Simulation summary

Compound	Symmetry	Method	Result
orthorhombic ordered WTa$_{0.5}$Nb$_{0.5}$C$_{2}$	Pmmm	r2SCAN	mass per unit volume 13.30 g/cc; ⟨d$_{NN}$⟩ 2.194 Å; a-axis length 3.133 Å; b-axis lattice constant 4.406 Å; c-axis length 6.238 Å; mean W-site bond distance (CN = 6) 2.208 Å
Sr2TiPbO6	Fm-3m	PBEsol	Voigt–Reuss–Hill shear modulus 72.63 GPa; Young's modulus E in the Hill approximation 188.2 GPa; elastic stiffness c11 286.0 GPa; elastic stiffness c12 86.83 GPa; elastic stiffness c44 58.68 GPa